DFT results

Compound, Space group, Case, Method, Work function [eV], experiment
Zr5In2C3, "R-3m, #166", "(10-11) surface plane, terminated by Zr over C, In, Zr and Zr", r2SCAN meta-GGA, 3.2, -
Ba8IrPt2Au, Cmmm, "(110) surface, ending in half a plane of Ba over 2 Ba", r2SCAN meta-GGA, 2.2, -
Nb2Be17, R-3m, "(01-12) surface, ending in 3 Be over NbBe3", r2SCAN meta-GGA, 4.6, -
PrMgPt, "P-62m, #189", "(10-10) surface plane, terminated by Pr over Pt", r2SCAN meta-GGA, 2.8, -
YbAu4, "I4/m, #87", "(121) surface plane, terminated by YbAu4 over YbAu4", r2SCAN meta-GGA, 4.1, -
MnP-type iron monoarsenide, -, "(100) surface plane, terminated by 2 Fe over As", r2SCAN meta-GGA, 4.1, -
CePtAl4Ge2, "R-3m, #166", "(10-11) surface plane, terminated by Ce over Al", r2SCAN meta-GGA, 2.9, -
delta1-molybdenum mononitride, -, "(0001) surface plane, terminated by a half layer of N over Mo", r2SCAN meta-GGA, 5.8, MoN (phase not stated): work function = 5.33 eV (capacitor top electrode material)